Calculations on MgGeSi2As4 (I-4) with LDA yield an average volume per atom of 22.6 Å3/atom.